Mo(C6H6)2 adsorbed on a full inhibitor layer of bis(dimethylamino)dimethylsilane (bound by SiMe2(NMe2)2 → SiC4H12N* + C2H6N*; 1.1 per nm²) on pristine (100) surface of TiN (1.78 nm² cell) was studied in r2SCAN+rVV10 (remark: its electronic state is in doubt), where its shortest distance from the molecule's H to the surface's Ti equals 3.09 Å, its height of the precursor's Mo above the undisturbed layer's top heavy atom equals 2.8 Å and its net Bader charge of the adsorbed molecule equals -0.01 e.

Within transition-state theory on optB88-vdW//r2SCAN+rVV10, HfCl4 adsorbed on a full inhibitor layer of ethanol (bound by EtOH → C2H5O* + ½ H2; 5.9 per nm²), less one molecule per cell, on Mo (110), bare (1.54 nm² cell) (remark: not checked against measurements; it binds more strongly between the inhibitors; its electronic state is in doubt; rates may be too high at low temperature; the reference layer relaxed to a lower form; with estimated vibrations) is found to have a log10 of the rate constant of molecular desorption in s⁻¹ (150 °C) of 12.1 and a log10 of the rate constant of molecular desorption in s⁻¹ (250 °C) of 12.9.

the self-trapped-hole peroxide state (q = +2) in a-In-Ga-Zn-O with In:Ga:Zn = 3:2:1 was studied in DD-PBE0 (remark: a learned potential made the glass; not checked against measurements, and a related check on crystals missed), where its standard deviation over sites at the top of the valence band of the transition level (+2/0) equals 0.17 eV and its standard deviation over sites at the top of the valence band of the transition level above valence band (+2/0) equals 0.17 eV.

Within RPBE, the coincidence interface of Al3Sc(111) with Ti(0001) (matched at 1:4 surface cells, rotated by 0°, Ti strained by -1.6% and -1.6%) (remark: the same calculation in r2SCAN missed its lab check; an idealized interface) is found to have a work of adhesion of 2.97 J/m².

Within PW6B95-D3(BJ)//ωB97X-D3(BJ), the gas-phase protolysis InCp + HCOOH → In(HCOO) + CpH (remark: the same calculation in ωB97M-V missed its lab check on activation energies) is found to have an activation enthalpy at 298 K (from separated reactants, singlet path) of 49.1 kJ/mol.

Within DFT-r2SCAN, manganese on the Ru sublattice at the Σ3 (112)[1-10] symmetric tilt grain boundary in RuAl with the CsCl structure (1.15 solute atoms per nm²) is found to have a shortest Mn-Ru distance of 2.53 Å, a shortest Mn-Al distance of 2.60 Å, a Bader charge of the Mn solute of 0.28 e, an expansion normal to the boundary, relative to the clean one of 0.00 Å and a magnetic moment of the Mn solute of 3.45 μB.

Within one-shot HSE06 on r2SCAN+rVV10 orbitals and geometries, a free-standing fluorite (Fm-3m) CeO2(111) slab with 5 cation layers (with 5 H2O taken up on each face per 51 Å² cell) (remark: not checked against measurements; some molecules are loosely bound and turn easily; sensitive to the arrangement of H; one-shot gaps come out too wide in this compound; the k-mesh can miss a band edge) is found to have an electron affinity (mean of both faces) of 2.37 eV and a computed band gap (counting any surface states) of 4.43 eV.

the gas-phase dissociation AsH(OMe) → As(OMe) + H was studied in CCSD(T)//ωB97X-D3(BJ) (remark: not checked against measurements), where its bond dissociation energy at 0 K equals 2.83 eV.